PBEsol gives a (010)-oriented surface of VGaO3 in No. 63 (film thickness 12.1 Å) (remark: not the ground state) a vacuum work function of 3.41 eV.
r2SCAN gives ordered KNi2Te0.5Se1.5 in No. 38 a density of 5.325 g/cm^3, a mean distance to the closest neighbouring atom of 2.579 Å, a length of lattice vector a of 5.725 Å, a b-axis length of 5.736 Å, a unit-cell parameter c of 12.87 Å and an average distance between Te and its 4 nearest neighbours of 2.520 Å.
MACE-MPA-0 (machine-learned potential) predicts that a tin atom occupying an indium lattice site in In2Bi2Te5 in No. 164 (1 out of 8) (remark: doubtful: it includes the strain energy of another functional's geometry) has a substitution energy E_sub of -0.09 eV.
GAM predicts that a (10-10)-oriented surface of CrRh2 in No. 194 (film thickness 4.6 Å) (remark: doubtful: it includes the strain energy of another functional's geometry) has a surface energy of 2.22 J/m^2.
HSE06 gives a (010)-oriented surface of Cu4ZnAl in No. 12 (film thickness 3.5 Å) a vacuum work function of 4.42 eV.
HSE06 predicts that Mo4MnB2Si in No. 69 (remark: not the ground state) has a density of states within about 0.4 eV of the Fermi energy of 0.389 states/eV per atom, a spin polarization near the Fermi level of 23.36 % and a maximum atom-resolved spin moment of 3.333 μ_B.
HSE06 predicts that a lutetium atom occupying a platinum lattice site in NiAs-type PtSn (1 out of 16) has a density of states within about 0.4 eV of the Fermi energy of 0.342 states/eV per atom.
r2SCAN gives a nitrogen atom occupying a sulfur lattice site (next to 2 Mn and 1 Ni) in MnNiS4 in No. 74 (12.5% N-doped) (remark: not the ground state) a length of lattice vector a of 6.462 Å, a b-axis length of 6.716 Å, a unit-cell parameter c of 9.336 Å, a mean distance between the dopant and its 3 nearest neighbours of 1.893 Å and a per-atom volume change ΔV/V0 of -5.586 %.
HSE06 gives Ca4GeTe3Se2 in No. 1 a density of 4.345 g/cm^3, a mean distance to the closest neighbouring atom of 2.916 Å, a length of lattice vector a of 6.247 Å, a b-axis length of 7.522 Å, a unit-cell parameter c of 7.550 Å and an average distance between Se and its 6 nearest neighbours of 3.045 Å.
HSE06+D3 gives a nanosheet of HfZr2S3Se3 in No. 146 (1-layer slab) a cleaving energy of 0.24 J/m^2.
PBEsol gives Y2ScGe2 in No. 127 a bulk modulus B of 84 GPa.
r2SCAN gives SrZn2Ge2 in No. 129 a density of states within about 0.2 eV of the Fermi energy of 0.218 states/eV per atom.